Computed values

HfSi₂O₆ (C2/c, no. 15), temperature: 300 | Boltzmann equation in PET-MAD, on a structure that the potential relaxed and DFT didn't | ratio of coherences' conductivity κ_C to total lattice thermal conductivity at 300 K (Boltzmann equation, machine-learned force field): 3.00 % | proportion of heat-carrying phonon scattering due to 4-phonon interactions at 300 K (Peierls-Boltzmann equation, machine-learning force field): 12.0 % | phonon MFP at 50% of cumulative κ_L at 300 K from the Boltzmann transport equation with an MLIP: 35.9 nm | MLIP lattice thermal conductivity in the a direction at 300 K from the phonon BTE: 7.36 W/mK | lattice thermal conductivity along the b axis at 300 K from the Boltzmann transport equation with a machine-learning potential: 7.80 W/mK | phonon thermal conductivity along the c axis at 300 K from the BTE with an ML potential: 12.44 W/mK